Within r²SCAN, BiSbTa10 [C2/m] (remark: doubtful: a label or description may not fit the structure that was computed) is found to have a Ta5Bi–Ta5Sb mixing energy (Cmmm endmembers as reference) of 2.101 meV per atom.